At the DFT-r2SCAN level, Sc3Cu4Si4 (Immm) shows a cell volume per atom of 14.9 A^3/atom.